Computed values

Calculations on the reaction Si-N + H2O → Si-OH + H-N of one molecule with one Si-N bond in a-SiBCN (8 at.% H, Si₂₈B₂₄N₅₄C₈H₁₀ supercell) (single reaction site picked for a low TS: breaking bond 1.84 Å, first shell of attacked Si 4 N, first shell of leaving N 3 Si, angles to the bond at leaving atom 108° and 129°) with PBE0-D3(BJ) on r2SCAN+rVV10 geometries (remark: barely checked against measurements; the glass is a bond-switching model; this glass's gap and easiest reactions may be those of defects; probably about 0.2 eV too low, to judge by coupled cluster on molecules) yield a transition-state energy (relative to the free gas and the empty glass) of -0.25 eV and an activation barrier (from the molecule's lowest state beside the bond) of 0.58 eV. Calculations on an O atom (bonded to 2 In and 1 Zn; to 2 In, 1 Ga and 1 Zn without the defect; 3.93 Å from the defect) at an O vacancy (charge +2; the missing O was bonded to 1 In, 1 Ga and 2 Zn; nearest metals Zn at 1.8 Å, Zn at 1.8 Å, Ga at 2.7 Å, In at 3.0 Å and Zn at 3.0 Å) in non-crystalline InGaZnO₄ formed by cooling at 3 kelvin per picosecond with HSE06 on r2SCAN geometries (remark: such values missed their lab check; a learned potential made the glass; includes a lasting rearrangement of the glass) yield a quadrupole coupling C_Q of ¹⁷O of 5.07 MHz. With optB88-vdW//rev-vdW-DF2, we obtain for CHCCHCHC dissociation into CCHCHC and CH on the Al-terminated (110) surface of γ-TiAl (remark: not checked against measurements) a reaction energy (each species adsorbed separately) of -0.49 eV. Calculations on the gas-phase reaction AlMe2(nPr) → AlMe2 + nPr with a collision-limit estimate on PBE0-D3(BJ) (remark: not checked against measurements) yield a log10 of an upper bound on the high-pressure rate constant in s⁻¹ (200 °C) of -14.9, a log10 of an upper bound on the high-pressure rate constant in s⁻¹ (300 °C) of -9.0 and a log10 of an upper bound on the high-pressure rate constant in s⁻¹ (400 °C) of -4.8. Calculations on the reaction Mo(CH2CHCH2)Cp(CO)2* → Mo(CH2CHCH)Cp(CO)2* + H* on Mo(110) precovered with 4.6 H per nm² (surface cell area 1.75 nm²) with rev-vdW-DF2 (remark: this method missed its lab check on clean surfaces' barriers) yield an energy of the transition state relative to the gas-phase reactant of -4.55 eV and an energy of the transition state less that on the clean surface, both relative to the gas of -0.17 eV. Calculations on the gas-phase dissociative electron attachment e⁻ + Si(iBu)F3 → Si(iBu)F2⁻ + F with r2SCAN-D4//ωB97X-D3(BJ) (remark: not checked against measurements) yield a thermochemical threshold energy at 0 K of 5.41 eV. With r2SCAN+rVV10, we obtain for a lone iridium (Ir) atom on free-standing pristine monolayer h-BN, lattice stretched 4% in both in-plane directions (adsorbed state, 72-atom supercell of the sheet) a highest filled level relative to the vacuum (on the atom's side) of -5.09 eV and a lowest empty level relative to the vacuum (on the atom's side) of -4.02 eV. With B3LYP-D4/C-PCM with 12 explicit outer waters, we obtain for Ga(C₂F₃O₂)(H₂O)₅²⁺ (aq) (octahedral, singlet, ligand bound by 1 carboxyl O; ligand, in any protonation state: trifluoroacetate) a mean bond length from Ga to the ligand's carboxyl O of 2.019 Å, a mean bond length from Ga to water of 1.996 Å, a number of hydrogen bonds donated to the outer waters of 9 and a number of hydrogen bonds accepted from the outer waters of 2.